Simulation summary

Crystal	Space group	observed	Functional	Remark	Formation energy [eV per atom]
NbTiGe	P6̄2m	-	DFT-HSE06	doubtful: it includes the strain energy of another functional's geometry	-0.67
Mg2Pd4AuBi	R-3m	-	PET-OMat-S (machine-learned potential)	-	-0.49
TlCaTeI	R3m	-	SCAN+rVV10	-	-1.33
Cd₂Sc₂AlMg₃	Immm	-	DFT-r2SCAN	-	-0.23
Cs2LiAgCl4	P4mm	-	DFT-r2SCAN	-	-1.81
WO₃	Cc	WO3 (P21/c): formation enthalpy -201.45 kcal/mol, or -2.1839 eV/atom (298 K, yellow form)	DFT (LDA)	doubtful: it includes the strain energy of another functional's geometry	-2.51
AgAuBaGe₂	I4̄m2	-	DFT-HSE06	doubtful: it includes the strain energy of another functional's geometry	-0.42
Ta3Nb3Ga2N2	Cm	-	r2SCAN-L	-	-0.72